Simulation summary

TiNa₂O₃ (C2/m); HSE06; volume 10.9 Å³ per atom
Ta5Ni2C3 (I4/mmm); r²SCAN; volume 12.5 Å³ per atom